Calculated properties

Q: What does DFT (PBEsol) give for Mo5Cu2 (space group #12)?
A: The N(E) within ~0.2 eV of EF is 0.729 states/eV per atom.

Q: What does r2SCAN meta-GGA give for AgAu4PdSn2 (space group #25)?
A: The ΔEf is -0.1 eV atom⁻¹.

Q: What does HSE06+BSE give for thortveitite-type indium disilicate (-4.5% (010) biaxial strain)?
A: The n at 589 nm including e–h interaction is 1.849.

Q: What does OFR2 give for ZrTaHf6 (space group #38)?
A: The cell volume per atom is 21 Å³/atom.